Calculated properties

compound & theory & remark & result \\
\hline
amorphous Fe38Co29B22Ta11 & DFT (r2SCAN) & a learned potential made the glass & mass density (ρ) 9.316 g/cc; mean coordination 12.0; average bond length 2.480 angstrom; formation energy per atom -0.0156 eV atom⁻¹ \\
non-crystalline Si-La-O-N (cation ratio Si:La = 93:7, N/(N+O) = 0.92) & r2SCAN+rVV10 & a learned potential made the glass & mass density (ρ) 3.386 g/cc; E-modulus 232 GPa; mean cationic coordination number ⟨CN⟩ 4.27; average bond length 1.849 angstrom; formation energy per atom -1.28 eV atom⁻¹ \\